Computed values

PBEsol on HSE06 geometries run on bixbyite yttrium oxide, complex of N substituting for O and Hf substituting for Y, charge -1, spin 1/2, on the Y site with 6 O at a mean 2.28 Å, about C1 symmetry, nucleus: Y with 6 O at 2.24 to 2.36 Å, 3.8 Å from the atom with the most spin finished: net spin within the atom's Voronoi cell = 0.130 electrons